rhombohedral Ni3SSeTl2 in #160 by GGA-PBEsol => lowest optical phonon at the zone centre (negative if imaginary) 61.81 cm⁻¹
trigonal AlAs2In2Sb in #164 by PET-OMat-S (machine-learned potential) => lowest optical phonon at the zone centre (negative if imaginary) 55.79 cm⁻¹
TaCu8 in I4/mmm by SevenNet-0 (machine-learned potential) => lowest optical phonon at the zone centre (negative if imaginary) 88.12 cm⁻¹
rhombohedral BrPbSbSr in #160 by rev-vdW-DF2 => lowest optical phonon at the zone centre (negative if imaginary) 59.43 cm⁻¹, onset of strong absorption (10 per μm) 1.590 eV, reflectance at 589 nm 34.67 %, refractive index at 589 nm 3.646, extinction coefficient at 589 nm 0.859, refractive index at 193 nm 1.095
tetragonal Ni4RhSc5 in #123 by SevenNet-l3i5 (machine-learned potential) => lowest optical phonon at the zone centre (negative if imaginary) 44.19 cm⁻¹
Sc2TaMn in Imm2 by GGA-PBEsol => lowest optical phonon at the zone centre (negative if imaginary) 113.6 cm⁻¹
monoclinic Br6CsI in #12 by GGA-PBEsol => lowest optical phonon at the zone centre (negative if imaginary) -38.21 cm⁻¹
tetragonal MgScSi6 in #123 by PET-OMat-S (machine-learned potential) => lowest optical phonon at the zone centre (negative if imaginary) 36.64 cm⁻¹
La2Si2O7 in Fd-3m by GGA-PBEsol => lowest optical phonon at the zone centre (negative if imaginary) 47.22 cm⁻¹
triclinic C28H18P6 in #2 by rVV10 (remark: doubtful: it relaxed to a cell whose proportions differ from the given one's by over 8%) => lowest optical phonon at the zone centre (negative if imaginary) 36.44 cm⁻¹
trigonal Co3SiTi2 in #164 by PET-OMat-S (machine-learned potential) => lowest optical phonon at the zone centre (negative if imaginary) 150.9 cm⁻¹
trigonal Cl6Mn2Pb in #162 by GGA-PBEsol => lowest optical phonon at the zone centre (negative if imaginary) 47.17 cm⁻¹
monoclinic Hg5S2Te4Zn in #8 by Stillinger-Weber (force field) => lowest optical phonon at the zone centre (negative if imaginary) 30.82 cm⁻¹
orthorhombic InNNb3 in #63 by HSE06 => lowest optical phonon at the zone centre (negative if imaginary) 95.78 cm⁻¹
monoclinic F8IO2Sb in #14, under 4 GPa pressure by HSE06+D3(BJ) => lowest optical phonon at the zone centre (negative if imaginary) 54.58 cm⁻¹
tetragonal In2Mg in #139, +4.5% strain along the [110] axis, no transverse cell relaxation by MACE-MPA-0 (machine-learned potential) => lowest optical phonon at the zone centre (negative if imaginary) 32.45 cm⁻¹
orthorhombic CoFe3Ni8 in #65 by PET-OMat-S (machine-learned potential) => lowest optical phonon at the zone centre (negative if imaginary) 104.0 cm⁻¹
rhombohedral HgS2Se2Zn3 in #160 by SevenNet-0 (machine-learned potential) => lowest optical phonon at the zone centre (negative if imaginary) 32.34 cm⁻¹
VAu2 in Immm by r²SCAN (remark: not the ground state; doubtful: it relaxed to a cell whose proportions differ from the given one's by over 8%) => lowest optical phonon at the zone centre (negative if imaginary) 111.7 cm⁻¹
rhombohedral AlO6RuSc2 in #148 by MACE-MPA-0 (machine-learned potential) => lowest optical phonon at the zone centre (negative if imaginary) 185.8 cm⁻¹
trigonal B6NP3Sb2 in #156 by MACE-MPA-0 (machine-learned potential) => lowest optical phonon at the zone centre (negative if imaginary) -206.8 cm⁻¹
Cd4S3Te in Pm by PET-OMat-S (machine-learned potential) => lowest optical phonon at the zone centre (negative if imaginary) 30.44 cm⁻¹
cubic CoRh7 in #225 by HSE06 (remark: not the ground state) => lowest optical phonon at the zone centre (negative if imaginary) 122.5 cm⁻¹
CuPtAgAl in F-43m by GGA-PBEsol => lowest optical phonon at the zone centre (negative if imaginary) 139.5 cm⁻¹